First-principles data

When Cd2Si2AsP3 in C2 is calculated with HSE06 (remark: doubtful: it includes the strain energy of another functional's geometry), the ΔH_mix relative to CdSiP₂ (I4̄2d) and CdSiAs₂ (I4̄2d) is 3.604 meV atom⁻¹.